Crystal & measured & Method & G-modulus [GPa] & Elastic modulus [GPa] \\
\hline
Cu (copper) & shear modulus 48.3 GPa (293 K, isotropic aggregate), Young's modulus 124 GPa (fcc) & r2SCAN+rVV10 & 60 & 162 \\